gaseous NiCpH, name: (cyclopentadienyl)hydridonickel by r2SCAN-D4//ωB97X-D3(BJ) (remark: not checked against measurements; the double hybrid and the other functionals disagree) => E(neutral) − E(anion) with both at the neutral equilibrium geometry 1.01 eV, EA_adiab 1.09 eV
Ge (germanium), nitrogen on a lattice site, q = -1, no scattering by free electrons or holes by HSE06 (partly with r2SCAN force constants) + T-matrix and Boltzmann transport (remark: the same calculation in r2SCAN missed its lab check on dopants that give free carriers; from a small supercell, whose images affect the defect strongly; the force constants are rough) => threshold defect concentration (10% decrease in lattice thermal conductivity κ_lat, 300 K) 2e+19 cm⁻³, threshold defect concentration (50% decrease in lattice thermal conductivity κ_lat, 300 K) 2.6e+20 cm⁻³